Calculated properties

1. CuCdIn [Fmmm]: r2SCAN γ (most stable face and termination) 0.53 J/m2
2. Sc3IrSi3 [Pnma]: r2SCAN γ (most stable face and termination) 1.41 J/m2, work function of the most stable termination of the lowest-energy surface 2.90 eV
3. Ta6RhAu [Pm-3]: r2SCAN γ (most stable face and termination) 2.02 J/m2, work function of the most stable termination of the lowest-energy surface 4.78 eV
4. Zr3NbC4 [R-3m]: r2SCAN γ (most stable face and termination) 1.58 J/m2, work function of the most stable termination of the lowest-energy surface 3.68 eV
5. Ta2NbC2 [R-3m]: r2SCAN γ (most stable face and termination) 2.16 J/m2, work function of the most stable termination of the lowest-energy surface 4.05 eV
6. monoclinic CuNb2Te4 [P21/m]: r2SCAN+rVV10 γ (most stable face and termination) 0.33 J/m2, work function of the most stable termination of the lowest-energy surface 5.20 eV
7. tetragonal Mn4FeAl5 [P4/mmm]: r2SCAN γ (most stable face and termination) 1.70 J/m2, work function of the most stable termination of the lowest-energy surface 4.32 eV
8. orthorhombic Y2GaP [Cmcm]: r2SCAN γ (most stable face and termination) 0.88 J/m2
9. NaV6Se8 [R-3]: r2SCAN+rVV10 γ (most stable face and termination) 0.50 J/m2
10. hexagonal Mn2GeC [P63/mmc]: r2SCAN+rVV10 γ (most stable face and termination) 1.68 J/m2, work function of the most stable termination of the lowest-energy surface 4.33 eV
11. rhombohedral Sc8N5 [R-3m]: r2SCAN γ (most stable face and termination) 1.48 J/m2, work function of the most stable termination of the lowest-energy surface 4.30 eV
12. orthorhombic Sc4Bi3Te [Cmmm]: r2SCAN γ (most stable face and termination) 0.45 J/m2, work function of the most stable termination of the lowest-energy surface 3.76 eV
13. keithconnite (Pd20Te7): r2SCAN γ (most stable face and termination) 0.48 J/m2, work function of the most stable termination of the lowest-energy surface 4.76 eV
14. BaMnRuP2 [P4/nmm]: r2SCAN γ (most stable face and termination) 0.71 J/m2, work function of the most stable termination of the lowest-energy surface 1.11 eV